With TASK, we obtain for a Ga dangling bond back-bonded to three As atoms near the HfO2/GaAs(110) interface (interface 1 (upper (110) face of GaAs under HfO2), 0.9 Å into GaAs) (remark: one site in one model; the same calculation in HSE06 failed its lab check on Si and SiC) an E_t − E_v (+1/0), GaAs of 0.87 eV and an E_t − E_v (0/-1), GaAs of 1.14 eV. Calculations on interstitial H near the interface of pseudomorphic Al0.25Ga0.75As on GaAs(001) (5.6 Å into the Al0.25Ga0.75As from interface 1, bonded to 1 As + 1 Ga at charge +1, bonded to 1 Al at charge -1) with DFT-r2SCAN (remark: one site in one model; a metastable level in HSE06; the same calculation in HSE06 missed its lab check) yield an E_t − E_v (0/-1), GaAs of 0.04 eV.